Si(100)-p(2×2) (clean, buckled dimers), band of the umbrella of CH3 bonded to N (mixed with the antisymmetric deformation of CH3 bonded to N; 6 modes per cell) at the reacting site after the step HfCp(NMe2)3 → Hf(C5H5)(NMe2)2* + NMe2*, supercell cross-section 1.2 nm² | r²SCAN+rVV10 (remark: the product may have lower forms) | lowest harmonic frequency in the band: 1404 1/cm | highest harmonic frequency in the band: 1442 1/cm
hydroxylated α-cristobalite SiO₂(101) (single silanols, 4.9 OH/nm²), band of the bend of OH bonded to Hf (2 modes per cell) at the reacting site before the step Hf-O-H* + Ti(OMe)4 → Hf-O-Ti(OMe)3* + MeOH (earlier: HfCl4 binds at O-H and loses Cl as HCl, then H2O replaces the grafted group's Cl with OH, releasing HCl (three times)), supercell cross-section 1.6 nm² | r²SCAN+rVV10 (remark: such values missed their lab check in r2SCAN+rVV10; less sure, as it couples to atoms that were held) | lowest harmonic frequency in the band: 625 1/cm | highest harmonic frequency in the band: 653 1/cm
clean Mo(110) surface, band of the bend of CH bonded to two C and Co (mixed with the C-C stretch of CH bonded to two C and Co; the 3rd highest in wavenumber of 6 such; 2 modes per cell) at the reacting site after the step CoCp(CO)2 → Co(C5H5)(CO)* + CO*, supercell cross-section 1.1 nm² | r²SCAN+rVV10 (remark: such values missed their lab check in r2SCAN+rVV10; the product may have lower forms) | lowest harmonic frequency in the band: 1055 1/cm | highest harmonic frequency in the band: 1072 1/cm
hydroxyl-terminated monoclinic HfO₂(1̄11) with 2.3 terminal and 2.3 bridged OH per nm², band of the Hf-O stretch of OH bonded to Hf (3 modes per cell), supercell cross-section 1.3 nm² | r²SCAN+rVV10 (remark: such values missed their lab check in r2SCAN+rVV10) | lowest harmonic frequency in the band: 535 1/cm | highest harmonic frequency in the band: 542 1/cm
β-Si₃N₄(101̄0) with NH₂ and NH coverages of 4.5 and 4.5 nm⁻², band of the antisymmetric C-H stretch of CH3 bonded to N (the highest in wavenumber of 3 such; 5 modes per cell) at the reacting site after the step N-H* + Hf(NMe2)4 → N-Hf(NMe2)3* + HNMe2, supercell cross-section 1.3 nm² | r²SCAN+rVV10 (remark: such values missed their lab check in r2SCAN+rVV10; the product may have lower forms) | lowest harmonic frequency in the band: 3036 1/cm | highest harmonic frequency in the band: 3067 1/cm | harmonic wavenumber for polarization perpendicular to the surface: 3042 1/cm | band position (harmonic, electric vector parallel to the surface): 3051 1/cm
ruthenium(0001) carrying a quarter monolayer of oxygen in hcp hollows, (2×2), band of the C-H stretch of CH3 bonded to N (the highest in wavenumber of 3 such; 3 modes per cell) at the reacting site after the step Ti(NMe2)4 → Ti(NMe2)3* + NMe2*, supercell cross-section 1.0 nm² | r²SCAN+rVV10 (remark: such values missed their lab check in r2SCAN+rVV10; the product may have lower forms) | lowest harmonic frequency in the band: 2977 1/cm | highest harmonic frequency in the band: 2997 1/cm